DFT results

* monoclinic Sn2Sb2Te2Se3 in Cm: DFT-HSE06 (remark: doubtful: the cell and its end members may not have kept one structure) mixing enthalpy with respect to Cm Sn2Sb2Se5 and Cm Sn2Sb2Te5 25.32 meV atom⁻¹
* Sn2Sb2Te4Se in Cm: DFT-HSE06 mixing enthalpy with respect to Cm Sn2Sb2Se5 and Cm Sn2Sb2Te5 15.79 meV atom⁻¹